Calculations on BaGaIn3Mg (P3m1, No. 156) with LDA (remark: doubtful: it includes the strain energy of another functional's geometry) yield a mixing enthalpy with respect to P6/mmm BaMgGa4 and P6/mmm BaMgIn4 of 20.73 meV per atom.
With PBEsol, we obtain for neutral Sn(i) in CSi7Sn8 (Cm, No. 8) (simulation box of 48 atoms) a computed E_LUMO − E_HOMO of 0.000 eV.
Calculations on Zn(Bi) in trirutile Bi2MgO6 (1 in every 8 substituted) with vdW-DF (remark: doubtful: it includes the strain energy of another functional's geometry) yield a substitution energy of 2.20 eV.
With r²SCAN, we obtain for LiNiSO4F (P-1) a lattice constant a of 5.113 Å, a lattice parameter b of 5.360 Å and a lattice parameter c of 7.132 Å.